DFT results

Within r²SCAN molecular dynamics, one impact of a neutral 14 eV Ar atom on graphite(0001) (incident at 60° from the normal, on a line that passes 1.42 Å from C at the top and 1.17 Å from C at the top, slab at 0 K, depths below the host's highest atom, negative above it) (remark: one trajectory, not a mean) is found to have a projectile kinetic energy at 45.6 fs of 10.15 eV, a projectile kinetic energy at 51.2 fs of 9.62 eV, a projectile kinetic energy at 70.3 fs of 9.54 eV, a projectile kinetic energy at 89.4 fs of 9.66 eV, a projectile kinetic energy at 117.9 fs of 9.67 eV and a projectile kinetic energy at 137 fs of 9.67 eV.

Within r²SCAN molecular dynamics, one impact of a neutral 50 eV Ar atom on fluorinated m-HfO2(-111) (18.3 F/nm²) (incident along the normal, aimed at a point 0.1 Å from the middle of the widest gap between the top atoms, on a line that passes 1.73 Å from F 1.0 Å above the top and 1.85 Å from F 0.3 Å above the top, slab at 0 K, depths below the host's highest atom, negative above it) (remark: one trajectory, not a mean) is found to have a projectile kinetic energy at 25.2 fs of 9.05 eV, a projectile kinetic energy at 31.8 fs of 20.69 eV, a projectile kinetic energy at 38.7 fs of 15.33 eV, a projectile kinetic energy at 46.1 fs of 14.33 eV, a projectile kinetic energy at 61.5 fs of 14.29 eV and a projectile kinetic energy at 69.3 fs of 14.24 eV.

One impact of a neutral 15 eV He atom on bare W(100) (incident along the normal, on a line that passes 1.18 Å from W at the top and 1.37 Å from W 1.5 Å below the top, slab at 0 K, depths below the host's highest atom, negative above it) was studied in r²SCAN molecular dynamics (remark: one trajectory, not a mean), where its projectile kinetic energy at 16.3 fs equals 9.40 eV, its projectile kinetic energy at 19.5 fs equals 7.23 eV, its projectile kinetic energy at 29 fs equals 3.36 eV, its projectile kinetic energy at 53.7 fs equals 0.15 eV, its projectile kinetic energy at 118.7 fs equals 1.04 eV and its projectile kinetic energy at 177.1 fs equals 1.88 eV.

One impact of a neutral 5 eV H atom on Br-terminated Si(100)-(2×1) (one Br per dimer atom) (incident along the normal, aimed at a point 0.1 Å from the highest Si atom, on a line that passes 0.77 Å from Br 2.1 Å above the top and 0.10 Å from Si at the top, slab at 0 K, depths below the host's highest atom, negative above it) was studied in r²SCAN molecular dynamics (remark: the total energy wasn't well conserved; one trajectory, not a mean), where its projectile kinetic energy at 13.3 fs equals 4.53 eV, its projectile kinetic energy at 15.5 fs equals 2.65 eV, its projectile kinetic energy at 16.2 fs equals 0.79 eV, its projectile kinetic energy at 41.7 fs equals 4.29 eV, its projectile kinetic energy at 74.4 fs equals 3.59 eV and its projectile kinetic energy at 108.9 fs equals 2.26 eV.

One impact of a neutral 15 eV Ar atom on rearranged form of amorphous Si3N4 with NH2 and NH (incident along the normal, aimed at a point 0.1 Å from the highest Si atom, on a line that passes 0.60 Å from H 0.7 Å above the top and 0.66 Å from N at the top, slab at 0 K, depths below the host's highest atom, negative above it) was studied in r²SCAN molecular dynamics (remark: the total energy wasn't well conserved; one trajectory, not a mean; a learned potential made the glass), where its projectile kinetic energy at 51.3 fs equals 2.78 eV, its projectile kinetic energy at 76 fs equals 0.40 eV, its projectile kinetic energy at 111.7 fs equals 1.13 eV, its projectile kinetic energy at 134.9 fs equals 2.00 eV, its projectile kinetic energy at 170.3 fs equals 3.01 eV and its projectile kinetic energy at 186.9 fs equals 3.02 eV.

One impact of a neutral 5 eV H atom on monolayer of MoS2 (incident along the normal, on a line that passes 1.44 Å from S at the top and 1.89 Å from S at the top, slab at 0 K, depths below the host's highest atom, negative above it) was studied in r²SCAN molecular dynamics (remark: one trajectory, not a mean), where its projectile kinetic energy at 0.3 fs equals 5.05 eV, its projectile kinetic energy at 2.3 fs equals 5.08 eV, its projectile kinetic energy at 4.3 fs equals 5.15 eV, its projectile kinetic energy at 6.3 fs equals 5.23 eV, its projectile kinetic energy at 8.3 fs equals 4.71 eV and its projectile kinetic energy at 10.5 fs equals 4.42 eV.

One impact of a neutral 25 eV Ar atom on rearranged form of amorphous SiO2 with F (incident along the normal, on a line that passes 0.56 Å from F 1.4 Å below the top and 0.92 Å from Si 2.3 Å below the top, slab at 0 K, at the moment of the greatest force on the projectile) was studied in r²SCAN molecular dynamics (remark: the total energy wasn't well conserved; one trajectory, not a mean; a learned potential made the glass), where its projectile's kinetic energy equals 12.70 eV.

One impact of a neutral 6.8 eV Xe atom on adsorbate-free Pt(111) (angle to normal: 45°, impact parameters: 1.61 Å and 0.84 Å (two top-layer Pt atoms), slab temperature: 0 K, depth origin: topmost host atom, positive downward) was studied in r²SCAN molecular dynamics (remark: one trajectory, not a mean), where its projectile kinetic energy at 1.3 fs equals 6.86 eV, its projectile kinetic energy at 24 fs equals 6.90 eV, its projectile kinetic energy at 44.4 fs equals 6.91 eV, its projectile kinetic energy at 64.9 fs equals 6.83 eV, its projectile kinetic energy at 85.6 fs equals 6.30 eV and its projectile kinetic energy at 108.6 fs equals 4.05 eV.

One impact of a neutral 50 eV Ar atom on Cl/Si0.5Ge0.5(100)-(2×1) at a coverage of 1 Cl per dimer atom (incident along the normal, aimed at a point 0.1 Å from the middle of the widest gap between the top atoms, on a line that passes 1.85 Å from Ge 1.2 Å below the top and 0.23 Å from Ge 2.5 Å below the top, slab at 0 K, depths below the host's highest atom, negative above it) was studied in r²SCAN molecular dynamics (remark: one trajectory, not a mean), where its projectile kinetic energy at 26.1 fs equals 48.80 eV, its projectile kinetic energy at 30.4 fs equals 46.29 eV, its projectile kinetic energy at 41.2 fs equals 6.62 eV, its projectile kinetic energy at 88.1 fs equals 4.05 eV, its projectile kinetic energy at 156.6 fs equals 3.33 eV and its projectile kinetic energy at 201.6 fs equals 3.38 eV.

One impact of a neutral 5 eV F atom on adsorbate-free Ru(0001) (normal impact on a slab at 0 K, aimed 0.1 Å away from the topmost Ru, with a top Ru atom 0.10 Å off the incident axis and another Ru, 2.0 Å deep, 1.48 Å off it, signed depth from the topmost host atom, negative outward) was studied in r²SCAN molecular dynamics (remark: the total energy wasn't well conserved; one trajectory, not a mean), where its projectile kinetic energy at 1.1 fs equals 7.01 eV, its projectile kinetic energy at 8.3 fs equals 8.39 eV, its projectile kinetic energy at 15 fs equals 8.00 eV, its projectile kinetic energy at 20.7 fs equals 0.03 eV, its projectile kinetic energy at 27.4 fs equals 4.83 eV and its projectile kinetic energy at 36.7 fs equals 3.92 eV.

One impact of a neutral 15 eV Ar atom on adsorbate-free Cu(111) (normal impact on a slab at 0 K, aimed 0.1 Å away from the topmost Cu, with a top Cu atom 0.10 Å off the incident axis and another Cu, 2.1 Å deep, 1.36 Å off it, signed depth from the topmost host atom, negative outward) was studied in r²SCAN molecular dynamics (remark: one trajectory, not a mean), where its projectile kinetic energy at 1.3 fs equals 15.02 eV, its projectile kinetic energy at 8.9 fs equals 14.99 eV, its projectile kinetic energy at 16.6 fs equals 14.78 eV, its projectile kinetic energy at 24.4 fs equals 13.63 eV, its projectile kinetic energy at 35.1 fs equals 1.26 eV and its projectile kinetic energy at 60.2 fs equals 2.13 eV.

Within r²SCAN molecular dynamics, one impact of a neutral 15 eV Ar atom on bare Mo(110) (incident along the normal, on a line that passes 0.87 Å from Mo at the top and 0.84 Å from Mo 2.1 Å below the top, slab at 0 K, depths below the host's highest atom, negative above it) (remark: one trajectory, not a mean) is found to have a projectile kinetic energy at 49.4 fs of 4.16 eV, a projectile kinetic energy at 63.6 fs of 4.91 eV, a projectile kinetic energy at 76.3 fs of 5.90 eV, a projectile kinetic energy at 88.3 fs of 6.26 eV, a projectile kinetic energy at 111.8 fs of 6.45 eV and a projectile kinetic energy at 123.4 fs of 6.46 eV.